the lead hafnium titanium oxide Pb3HfTiO7 (No. 107) was studied in GGA-PBEsol, where its energy of formation equals -2.22 eV per atom.
Within DFT-LDA, Sr2InTaO6 (I4/m) (remark: doubtful: it includes the strain energy of another functional's geometry) is found to have an energy of formation of -3.14 eV per atom.
Within PET-MAD-S 1.6+D3(BJ) (machine-learned potential), Li1 S2 Sb1 (No. 164) is found to have an energy of formation of -0.80 eV per atom.
Within revTPSS, Co1 Ge1 Pt3 Si3 (No. 6) (remark: doubtful: it includes the strain energy of another functional's geometry) is found to have an energy of formation of -0.63 eV per atom.
Within GGA-PBEsol, SrMg2F6 (P-3m1) is found to have an energy of formation of -3.52 eV per atom.
the tin carbide Sn15C (No. 38) was studied in SCAN (remark: doubtful: it includes the strain energy of another functional's geometry), where its energy of formation equals 0.22 eV per atom.
A two-dimensional crystal of magnesium tin oxide MgSnO2 was studied in PBE+D3(BJ), where its energy of formation equals -1.73 eV per atom.
the rhenium molybdenum oxide ReMoO6 (No. 90) was studied in GGA-PBE (remark: doubtful: it includes the strain energy of another functional's geometry), where its energy of formation equals -1.74 eV per atom.
CsRbTiBr3I3 (C2) was studied in GGA-PBEsol, where its energy of formation equals -1.48 eV per atom.
Within MACE-MPA-0 (machine-learned potential), the strontium oxide SrO2 (No. 139) is found to have an energy of formation of -2.06 eV per atom. Experiment gives it a formation enthalpy of -153.2 kcal/mol (tetragonal, 298 K).
Within GGA-PBE, intermetallic TiGa8 (No. 139) is found to have an energy of formation of -0.04 eV per atom.
the strontium rhodium niobium oxide Sr4RhNbO8 (No. 12) was studied in MACE-MPA-0 (machine-learned potential), where its energy of formation equals -2.62 eV per atom.
Within GGA-PBE, Nb2CN (C2/m) is found to have an energy of formation of -0.83 eV per atom.
Within r2SCAN meta-GGA, intermetallic Pt3Al7 (No. 229) (remark: doubtful: it includes the strain energy of another functional's geometry) is found to have an energy of formation of -0.79 eV per atom.
Within GGA-PBE, In1 O4 P1 (No. 152) (remark: doubtful: it includes the strain energy of another functional's geometry) is found to have an energy of formation of -1.95 eV per atom.
eta2-AlCu (No. 12) (input structure in space group P-1) was studied in MACE-MPA-0 (machine-learned potential), where its energy of formation equals -0.21 eV per atom. Measurements on AlCu (C2/m) find a formation enthalpy of -9.8 kcal/mol (298 K).